DFT results

formula; space group; method; result
rhombohedral Pb3In2Se3Cl2; R3m; r2SCAN with spin-orbit coupling; "fraction of the CBM spin texture along a single axis (r2SCAN) 50 %; CB-edge spin splitting Δc from r2SCAN 149 meV; r²SCAN VB-edge uniaxial spin fraction 50 %; r2SCAN spin splitting at the valence band maximum 44 meV; αR (CBM, r2SCAN) 2.29 eV Å"
monoclinic NbOI2; C2; r2SCAN+rVV10; electron effective mass 0.87 mₑ